Calculated properties

According to GGA-PBEsol, Ga2NP [P3m1] (+3% biaxial strain in (0001), no Poisson relaxation) has an average nearest-neighbor distance ⟨dNN⟩ of 2.111 Å, a shortest center-to-vertex distance in the P coordination polyhedron of 2.282 Å and a maximum distance from P to its first-shell neighbors of 2.393 Å.